α-ZrSi in Pnma, (110) surface, 6.6 Å film by DFT-HSE06 => theoretical VBM–CBM gap 0.00 eV [experimental value: bulk ZrSi (B27, Pnma): band gap = 0 eV (metallic, no gap)]
La4SiGeBr4 in P2/m by HSE06+D3(BJ) => theoretical VBM–CBM gap 0.65 eV
Ti₃Hf₂Ge₄ in P2₁/c by DFT-HSE06 => theoretical VBM–CBM gap 0.00 eV
Ag₄TeSeS₆ in P1 by DFT-HSE06 => theoretical VBM–CBM gap 2.49 eV
Y2HfGa2 in P4/mbm, (100) surface, 7.3 Å film by DFT-HSE06 => theoretical VBM–CBM gap 0.00 eV
Cu₃Ba₂O₅ in Cmmm by rev-vdW-DF2 => theoretical VBM–CBM gap 0.00 eV
Al₃Pd₂RhHf₃, (101̄0)-cut slab, around 12 Å in thickness, indices relative to the ordered structure's axes by DFT-HSE06 => theoretical VBM–CBM gap 0.00 eV
InPdHf in P6̄2m, (101̄0) surface plane, 19.7 Å slab by DFT-HSE06 => theoretical VBM–CBM gap 0.00 eV
WReS4 in Cm, sheet, 1 layer by MS-PBEl => theoretical VBM–CBM gap 0.00 eV
Mn₂PAs in Pmn2₁, (100) surface plane, 9.7 Å slab by PBEsol+DMFT => theoretical VBM–CBM gap 0.00 eV
Cu₂Pt₂Y in I4/mmm, (100) surface plane, 7.5 Å slab by HSE12s => theoretical VBM–CBM gap 0.00 eV
PuRuB4 in Cmmm by r2SCAN-L (remark: not the ground state) => theoretical VBM–CBM gap 0.00 eV
ReTl₂Cl₆ in Fm3̄m, (111) surface plane, 22.5 Å slab by DFT-r2SCAN (remark: not the ground state) => theoretical VBM–CBM gap 1.60 eV
CaSrSb in I4/mmm, (100) surface plane, 7.2 Å slab by r2SCAN+D3(BJ)+SOC (remark: doubtful: a missing or small moment may come from starting with too little spin, or none) => theoretical VBM–CBM gap 0.00 eV
RuNb₃ in Cmcm, (001) surface plane, 6.8 Å slab by DFT-HSE06 => theoretical VBM–CBM gap 0.00 eV
NaSO4 in P-1, (001) surface, 17.3 Å film by HISS => theoretical VBM–CBM gap 7.97 eV
Zn₂AgAu₂Sr in P3̄m1, (112̄0) surface plane, 6.7 Å slab by DFT (LDA) => theoretical VBM–CBM gap 0.00 eV
BiInAu₃Sb in Amm2 by optB88-vdW => theoretical VBM–CBM gap 0.00 eV
ZnNiIrSr, (112̄0)-cut slab, roughly 8 Å in thickness, outermost Ir sites occupied by Pt by DFT-HSE06 => theoretical VBM–CBM gap 0.00 eV
Ga₂In₃Sb₅ in I4̄m2, (100) surface plane, 9.0 Å slab by DFT (LDA) => theoretical VBM–CBM gap 0.43 eV
Hf4C3 in R-3m, (11-20) surface, 6.5 Å film by DFT-r2SCAN => theoretical VBM–CBM gap 0.00 eV
HgZn2Se3 in Cc by DFT-HSE06 => theoretical VBM–CBM gap 1.35 eV
Ni₂Fe₂Mn in P4/mmm, (110) surface plane, 5.2 Å slab by DFT-r2SCAN => theoretical VBM–CBM gap 0.00 eV
scandium sesquitelluride in R3̄ by SCAN => theoretical VBM–CBM gap 0.55 eV
MoV₃ in Cmcm, (010) surface plane, 12.6 Å slab by r2SCAN+SOC => theoretical VBM–CBM gap 0.00 eV
Ga4AlN2P3 in R3m, (11-20) surface, 7.2 Å film by optB88-vdW => theoretical VBM–CBM gap 1.11 eV
SnHf₈ in I4/mmm, (100) surface plane, 14.2 Å slab by DFT-HSE06 => theoretical VBM–CBM gap 0.00 eV
strontium molybdate(VI) in Cmcm, (100) surface plane, 11.4 Å slab by DFT-HSE06 => theoretical VBM–CBM gap 5.58 eV
VLi₂KO₄ in I4̄2m by optB88-vdW => theoretical VBM–CBM gap 3.90 eV
Sn₂Au₃Sb, (110)-cut slab, ~13 Å thick, indexed on the ordered crystal's axes, outermost Sn replaced by Si by DFT-PBEsol => theoretical VBM–CBM gap 0.00 eV
V12MoW in P-1 by DFT-PBEsol => theoretical VBM–CBM gap 0.00 eV
Ir₂ThGe₂ in P4/nmm by BEEF-vdW => theoretical VBM–CBM gap 0.00 eV